Calculated properties

Compound  Space group  Case  Functional  Result
D8m pentamolybdenum trisilicide  -  Al dopant on a Si site (Al_Si) (next to 8 Mo and 2 Si), sublattice concentration 1/18  DFT (r2SCAN)  near-Fermi-level density of states (DOS, window half-width ≈ 0.4 eV) 0.596 states/eV per atom
Rb4NiO4 (rubidium nickel oxide)  #12  (010)-oriented surface, 6.3 Å thick film  r²SCAN+rVV10  conduction band minimum below the vacuum level 0.69 eV
ordered Ba0.75Sr0.25Mg2  #160  neutral Mg interstitial (Mg_i), 48-atom supercell, referenced to the pure elements  DFT (PBEsol)  defect formation energy 1.49 eV
(001) pyrite-type iron ditelluride surface  -  12.4 Å thick film  DFT (LDA)  ionization potential (IP) 4.81 eV
Pd-Au-Ni-Sn compound PdAuNiSn2  #156  (11-20)-oriented surface, 6.6 Å thick film  DFT (r2SCAN)  work function 4.51 eV
beta-tellurium monoiodide  -  Sb dopant on a Te site (Sb_Te) (5-fold site), sublattice concentration 1/12  r²SCAN+D3(BJ)  energy of substitution 0.26 eV
MgAlFe2Ni4C2  I4/mmm  -  DFT (PBEsol)  E_f -0.20 eV per atom
ordered YOBr0.5I0.5  #99  neutral I-on-Br antisite defect (I_Br), 48-atom host supercell  HSE06+D3(BJ)  computed maximum bandgap in the neighbourhood of the Fermi energy 4.537 eV; computed HOMO-LUMO gap 4.537 eV